We ran LAK on ordered Mo0.5W0.5B2 in R3m, rhombohedral (remark: doubtful: it includes the strain energy of another functional's geometry) and found that its energy relative to the R-3m order with 14% unlike pairs is -0.467 meV/atom.